formula  space group  case  functional  remark  surface energy [J/m2]
Lu2Pd3Ga  P-3m1  (0001) surface  r²SCAN  -  1.11
Sr3Ge2O7 (100) surface  P2_1/c, #14  -  r2SCAN+rVV10  perhaps lowered by a distortion  0.87
zinc zirconium niobium oxide ZnZrNb2O8  P2, #3  (110) surface  r²SCAN  -  1.35
ThTc2Al10  Cmcm  (110) surface  r²SCAN  -  1.63
K3In4Bi4  I4/mmm  (001) surface  r2SCAN+rVV10  -  0.20
potassium zinc arsenide KZnAs  P6_3/mmc, #194  (0001) surface  r2SCAN+rVV10  -  0.57
ScReAl  Imma  (013) surface  r²SCAN  -  2.05
TaZnAl  Cmcm  (101) surface  r²SCAN  -  2.33
AlB2-type scandium diboride (10-11) surface  -  -  r²SCAN  -  2.45
SnBr2  Pnma  (103) surface  r2SCAN+rVV10  -  0.22
PbCu2CdTe3S  Cm  (010) surface  r2SCAN+rVV10  -  0.40
TiFe14Si  Cmmm  (021) surface  r²SCAN  -  2.42
silver tin selenide Ag4SnSe4  Cmcm, #63  (110) surface  r2SCAN+rVV10  -  0.31
GeSi2O6  C2  (001) surface  r²SCAN  -  0.59
zirconium titanium carbide Zr2TiC3  P-3m1, #164  (10-12) surface  r²SCAN  -  1.67
copper cadmium aluminum telluride CuCdAlTe3  C222_1, #20  (510) surface  r²SCAN  -  0.38